BaGaH₅ (No. 155) by r2SCAN meta-GGA -> volume 13 Å³ per atom
KRhTe₂ (No. 166) by r2SCAN+rVV10 -> density 5.97 g/cm³, energy above competing phases 15 meV/atom, cohesive energy 3.66 eV/atom
RbSbTe₂ (No. 166) by derived from perturbation theory for the dielectric response (r2SCAN) -> largest principal refractive index 3.78, mean Born charge of Sb 5.28 e
LiSbS₂ (No. 36) by r2SCAN+rVV10 -> static dielectric constant 23
AuBrCl₂ (No. 12) by HSE06 hybrid DFT -> theoretical band gap 1.9 eV
ScRuSi (P-62m) by r2SCAN, from the optical spectrum -> plasma energy of the free electrons 2.48 eV
LiICl₂ (No. 166) by r2SCAN+D4 -> static dielectric constant 13
Cd₂SeCl₂ (No. 156) by r2SCAN+rVV10 -> formation energy -1.0 eV per atom
Cu₂HgO₄ (No. 88) by r2SCAN meta-GGA -> share of the lattice thermal conductivity that is tunnelling between modes in r2SCAN at 300 K 6 %, ratio of the best direction's lattice thermal conductivity to the worst's at 300 K by the Boltzmann equation in r2SCAN 1.38, lattice thermal conductivity in its worst direction at 300 K by the Boltzmann equation in r2SCAN 4.84 W/(m K), mean width of the phonons, as a share of their frequency, in r2SCAN at 300 K 1.8 %, lattice thermal conductivity in its best direction at 300 K by the Boltzmann equation in r2SCAN 6.69 W/(m K), free path beyond which half of the heat is carried at 300 K by the Boltzmann equation in r2SCAN 42.8 nm
LiYS2 (R-3m) by HSE06 hybrid DFT -> theoretical band gap 2.9 eV
Sr2SiP4 (I-42d) by HSE06 hybrid DFT -> theoretical band gap 1.5 eV
LaMg₂Si₂ (No. 123) by r2SCAN meta-GGA -> magnetic moment 0.0 μB per atom
Cr₂MnB₁₂ (No. 58) by r2SCAN meta-GGA -> formation energy -0.3 eV per atom
NaCoBeH₆ (No. 156) by r2SCAN meta-GGA -> static dielectric constant 6
C16 Zr₂Rh by r2SCAN meta-GGA -> theoretical band gap 0.0 eV; vs experiment: band gap 0 eV (a metal, no gap)
CaGa₂Te₄ (No. 97) by r2SCAN meta-GGA (remark: with a line 98% as strong at 110 cm⁻¹) -> frequency of the strongest infrared line 183 cm⁻¹
LuMgPd₂ (No. 225) by r2SCAN meta-GGA -> resistivity at 300 K of a square wire 8 nm wide in r2SCAN 16.0 μΩ cm
Sr₂MgAl₃ (No. 194) by r2SCAN meta-GGA -> volume 25 Å³ per atom
GaAlN2 (P3m1) by r2SCAN+rVV10 -> formation energy -1.2 eV per atom
SrPdIn2 (Cmcm) by r2SCAN meta-GGA -> formation energy -0.7 eV per atom
NaBiTe₂ (No. 166), temperature: 300, carriers: holes, doping: 19 by AMSET in r2SCAN with spin-orbit coupling -> Seebeck coefficient with 10¹⁹ holes per cm³ at 300 K by AMSET 501 μV/K
HfTaPt₆ (No. 25) by GGA-PBE -> magnetic moment 0.0 μB per atom
Sr3SiO5 (P4/ncc) by r2SCAN meta-GGA -> magnetic moment 0.0 μB per atom
NiCu₄Al₂ (No. 166), wavelength: 800, thickness: 10 by PBEsol, from the optical spectrum -> plasma energy of the free electrons 7.56 eV